DFT results

## orthorhombic ordered Sc$_{0.4}$In$_{0.4}$Ga$_{0.2}$N in Immm
DFT-HSE06 results
atomic volume: 11.4 Å3/atom

## Pt4Pd4Bi in I4/mmm
DFT-r2SCAN results
atomic volume: 16.0 Å3/atom

## orthorhombic MoTaO$_4$ in Cmmm
DFT-r2SCAN results
atomic volume: 11.4 Å3/atom

## tetragonal ordered Hf$_{0.5}$Zr$_{2.5}$Cu$_5$ in I4/mmm
MACE-MPA-0 (machine-learned potential) results
atomic volume: 16.0 Å3/atom

## monoclinic Cu$_2$Ru$_2$NiIr in C2/m
DFT-HSE06 results
atomic volume: 12.6 Å3/atom

## monoclinic BiScSe$_3$ in P2$_1$/m
PET-OMAD-S (machine-learned potential) results
atomic volume: 26.7 Å3/atom

## orthorhombic SnAu$_6$Ag$_2$ in Immm
DFT-PBEsol results
atomic volume: 17.5 Å3/atom

## PdNi2Ge2Si in P4mm
DFT-r2SCAN results
atomic volume: 13.9 Å3/atom